Computed values

r2SCAN meta-GGA gives w-boron nitride a static dielectric constant of 7. Experiment gives BN (phase not stated) a static permittivity of 4.15 (283 K, at 1 MHz).

r2SCAN meta-GGA gives CuZn₂AlSe₄ (I4̄2m) a mass density of 5.03 g cm⁻³, an E_compound − E_competing phases of 0 meV/atom and an E_coh per atom of 3.37 eV per atom.